First-principles data

| compound | case | theory | remark | activation enthalpy at 298 K (one step) [kJ mol⁻¹] |
|---|---|---|---|---|
| the gas-phase reaction Cu(acac)2 → Cu(acac)(CH3) + CH3C(O)CHCO | acac: acetylacetonate | rev-vdW-DF2//PBE0-D3(BJ) | the same calculation in ωB97M-V missed its lab check on main-group barriers; the saddle lies below the separated products; a bond opens before this saddle, over an unknown barrier | 185.6 |